DFT results

amorphous phase of CaMgSi2O6, reaction Mg-O + H2O → Mg-OH + H-O of one molecule with one Mg-O bond, at one 2.1 Å bond picked for a low transition state, with the attacked Mg bonded to 4 O, and the leaving O to 1 Si, 1 Mg and 2 Ca at angles of 92°, 97° and 110° to the bond; PBE0-D3(BJ) on r2SCAN+rVV10 geometries (remark: a learned potential made the glass; the molecule falls apart with next to no barrier); calculated HOMO–LUMO gap of the product cell at Γ: 6.73 eV
a-SiCN:H with 39 at.% H (modeled as Si36N22C28H54), reaction Si-H + H2O → Si-OH + H2 of one molecule with one Si-H bond, for a representative 1.49 Å bond between the Si under attack (bound to 1 H, 1 N, 2 C) and the leaving-group H (bound to 1 Si); PBE0-D3(BJ) on r2SCAN+rVV10 geometries (remark: the glass is a bond-switching model); calculated E_g(Γ) before the molecule arrives: 5.67 eV; calculated Γ–Γ gap of the periodic cell at the reactant-complex geometry: 5.68 eV; calculated E_LUMO − E_HOMO at Γ for the TS cell: 5.66 eV; calculated HOMO–LUMO gap of the product cell at Γ: 5.63 eV
BPSG oxide with atomic ratios B/Si = 3/14 and P/Si = 2/14 (simulation cell Si28B6P4O75), reaction B-O + HF → B-F + H-O of one molecule with one B-O bond, local environment of one typical 1.36 Å bond: 3 O around the attacked B, 1 B and 1 Si around the departing O, with a 124° bond angle at the latter; PBE0-D3(BJ) on r2SCAN+rVV10 geometries (remark: the glass is a bond-switching model; the attacked bond doesn't fully break); calculated E_LUMO − E_HOMO at Γ for the TS cell: 7.68 eV; calculated HOMO–LUMO gap of the product cell at Γ: 7.71 eV
amorphous phase of TiO2, reaction Ti-O + NH3 → Ti-NH2 + H-O of one molecule with one Ti-O bond, single typical site: bond length 2.02 Å, Ti under attack with 6 O neighbors, departing O with 3 Ti neighbors and angles to the bond of 109° and 129°; r2SCAN+rVV10 (remark: a learned potential made the glass; the attacked bond doesn't fully break); calculated E_LUMO − E_HOMO at Γ for the TS cell: 2.88 eV; calculated HOMO–LUMO gap of the product cell at Γ: 2.75 eV
amorphous phase of Si2N2O, reaction Si-N + NH3 → Si-NH2 + H-N of one molecule with one Si-N bond, one typical 1.69 Å Si–N bond, bonded neighbours: 1 O and 3 N for the target Si, 3 Si for the outgoing N, whose back-bonds lie at 90° and 156° to the bond; PBE0-D3(BJ) on r2SCAN+rVV10 geometries (remark: a learned potential made the glass; the attacked bond doesn't fully break); calculated HOMO–LUMO gap of the product cell at Γ: 4.96 eV
amorphous phase of Zr2Al2O7, reaction Al-O + NH3 → Al-NH2 + H-O of one molecule with one Al-O bond, attack on the Al of one AlO4 unit, at a 1.79 Å bond selected for a low-lying product, leaving O shared by 2 Al and 1 Zr at 112° and 135° to that bond; r2SCAN+rVV10 (remark: a learned potential made the glass; the attacked bond doesn't fully break); calculated E_LUMO − E_HOMO at Γ for the TS cell: 4.05 eV; calculated HOMO–LUMO gap of the product cell at Γ: 4.24 eV
amorphous phase of Al2O3, reaction Al-O + H2 → Al-H + H-O of one molecule with one Al-O bond, single typical site: bond length 1.78 Å, Al under attack with 5 O neighbors, departing O with 3 Al neighbors and angles to the bond of 129° and 136°; PBE0-D3(BJ) on r2SCAN+rVV10 geometries (remark: a learned potential made the glass; the attacked bond doesn't fully break); calculated HOMO–LUMO gap of the product cell at Γ: 6.34 eV
H-containing amorphous SiBCN (8 at.% H, simulated as Si28B24N54C8H10), reaction Si-C + HF → Si-F + H-C of one molecule with one Si-C bond, scission of one typical 2.01 Å bond, first shell of attacked Si: 2 N + 2 C, of departing C: 4 Si, Si–C–Si angles involving this bond 91°, 115° and 117°; PBE0-D3(BJ) on r2SCAN+rVV10 geometries (remark: the glass is a bond-switching model; this glass's gap and easiest reactions may be those of defects; the molecule splits at another bond first); calculated HOMO–LUMO gap of the product cell at Γ: 3.88 eV
hydrogen-free a-SiOC containing 9 at.% carbon (Si42C10O64 cell), reaction Si-C + H2 → Si-H + H-C of one molecule with one Si-C bond, scission of one typical 1.89 Å bond, first shell of attacked Si: 3 O + 1 C, of departing C: 4 Si, Si–C–Si angles involving this bond 107°, 114° and 117°; r2SCAN+rVV10 (remark: the glass is a bond-switching model); calculated E_g(Γ) before the molecule arrives: 5.45 eV; calculated Γ–Γ gap of the periodic cell at the reactant-complex geometry: 5.48 eV; calculated E_LUMO − E_HOMO at Γ for the TS cell: 4.73 eV; calculated HOMO–LUMO gap of the product cell at Γ: 5.59 eV
amorphous phase of Hf2Si2O5N2, reaction Si-O + HF → Si-F + H-O of one molecule with one Si-O bond, at one 1.6 Å bond picked for a low transition state, with the attacked Si bonded to 3 O and 1 N, and the leaving O to 1 Si and 1 Hf at an angle of 137° to the bond; PBE0-D3(BJ) on r2SCAN+rVV10 geometries (remark: a learned potential made the glass; the highest of 2 saddles; the attacked bond doesn't fully break); calculated E_LUMO − E_HOMO at Γ for the TS cell: 4.97 eV
carbon-doped oxide (SiCOH) with one CH3 per Si (amorphous Si22C22O33H66 model), reaction Si-O + HF → Si-F + H-O of one molecule with one Si-O bond, one bond chosen for a low TS, 1.64 Å long, coordination 2 O + 2 C at the attacked Si and 2 Si at the leaving O, angle at that O 137°; PBE0-D3(BJ) on r2SCAN+rVV10 geometries (remark: the glass is a bond-switching model; the highest of 2 saddles); calculated E_LUMO − E_HOMO at Γ for the TS cell: 7.56 eV